Simulation summary

WC predicts that O3-KCrS2 (collinear AFM, moments changing sign from one (0001) plane to the next) has a net moment of 0.00 μB/atom.
revPBE gives Ca2 Nb1 O6 Ru1 (No. 87) (using the Sr2RuNbO6 cell parameters) a density of states within about 0.2 eV of the Fermi level of 0.398 states/eV per atom, a spin polarisation near the Fermi level of -95.40 % and a largest spin moment on one atom of 0.759 μB.